{"formula": "Al-doped rutile TiO2 with 1 Al replacing Ti and 1 interstitial H per 8 formula units", "case": "lowest arrangement found, (001) film at -2% biaxial strain, space group P1", "xc": "DFT-PBEsol", "remark": "not checked against measurements", "lowest optical phonon frequency ω(Γ) for the 25-atom cell with no LO-TO correction [cm^-1]": 37, "frequency of the hardest optical Γ mode in the 25-atom cell with no LO-TO correction [cm^-1]": 3097}
{"formula": "BaZrO3 crystallized in a perovskite lattice", "case": "(001) film at -3% biaxial strain, space group I4/mcm", "xc": "DFT-PBEsol", "remark": "not checked against measurements", "lowest optical phonon frequency ω(Γ) for the 20-atom cell with no LO-TO correction [cm^-1]": 84, "frequency of the hardest optical Γ mode in the 20-atom cell with no LO-TO correction [cm^-1]": 818}